We ran r²SCAN+rVV10 on Pb on W's site in 2H-WS2 (P63/mmc) and found that its shortest Pb–S separation, defect charge -1 is 2.57 Å, its lead displacement from the lattice site in the -1 charge state is 0.08 Å, its shortest Pb–S separation, defect charge -2 is 2.57 Å and its lead displacement from the lattice site in the -2 charge state is 0.13 Å.

We ran transition-state theory on rev-vdW-DF2//r²SCAN+rVV10 on Mo(CO)6 adsorbed on a full inhibitor layer of C6H6 (bound by C6H6 → C6H5* + ½ H2; 2.6 per nm²) on bare Mo(110) (1.54 nm² cell) (remark: not checked against measurements; it binds more strongly between the inhibitors; with estimated vibrations) and found that its log10 of the molecular desorption rate constant in s⁻¹ at 150 °C is 12.5.